DFT results

Formula, Space group, System, Functional, Remark, Ionisation energy [eV]
Pb4SSe2Te(001), "C2/m, #12", t_film = 21.3 Å, r2SCAN, -, 5.24
Hg2NaKBr6(11-20), "R-3, #148", t_film = 7.1 Å, LDA, -, 6.67
germanium telluride, "P2_12_12_1, #19", "free-standing 2D crystal, layer count 1", HSE06, -, 5.07
AuCuGa2O4, P-6m2, "(11-20) surface, 4.5 Å film", r2SCAN+D4, -, 4.86
indium monosulfide, "R-3m, #166", "free-standing 2D crystal, layer count 1", r2SCAN+D3(BJ), -, 6.62
BaLiP(11-20), "P-6m2, #187", t_film = 8.7 Å, HSE06, -, 2.91
In5N2PAs2, R3m, "(11-20) surface, 7.9 Å film", HSE06, -, 5.46
ullmannite-type IrSbS(001), -, t_film = 12.1 Å, r2SCAN+rVV10, -, 5.14
ZrMgN2(101), "I4_1/amd, #141", t_film = 16.0 Å, r2SCAN, -, 4.32
Ca4PBr5(010), "C2/m, #12", t_film = 4.2 Å, LDA, -, 4.97
Zn2MgO3(10-10), "P-3m1, #164", t_film = 7.8 Å, HSE06, -, 6.82
HfTl2Se3(010), "P2_1/m, #11", t_film = 4.0 Å, r2SCAN, -, 5.72
digallium pentatelluride, "Cmc2_1, #36", "free-standing 2D crystal, layer count 2", HSE06+D3, doubtful, 5.25
Al2In3P4As(010), "Imm2, #44", t_film = 4.1 Å, PBEsol, -, 5.27
Al2InB2As5(010), "Cm, #8", t_film = 3.8 Å, BEEF-vdW, -, 5.58
ZnInAsTe, R3m, "(11-20) surface, 8.6 Å film", r2SCAN, -, 5.30
Sb2Te5, C2/m, "sheet, 2 layers", HSE06+D3(BJ), -, 5.27
HfGeO4, I41/a, "(101) surface, 13.2 Å film", HSE06, -, 7.25
BiMgBaF(100), "P4/nmm, #129", t_film = 13.9 Å, r2SCAN, -, 3.35
Mo2FeKO8(10-10), "P-3m1, #164", t_film = 14.8 Å, vdW-DF2, doubtful, 5.99
InGeGaTe3(11-20), "P3m1, #156", t_film = 4.2 Å, r2SCAN, -, 5.16
CrBr2, P42/mnm, "(001) surface, 7.5 Å film", HISS, -, 7.19
MgSnF6, R-3, "(11-20) surface, 5.3 Å film", r2SCAN, "doubtful: the cells may differ in a second way, such as a distortion that only some of them made, so their differences needn't come from the stated change", 10.41
InGa3Se4, P2/m, "sheet, 2 layers", HSE06+D3, -, 6.04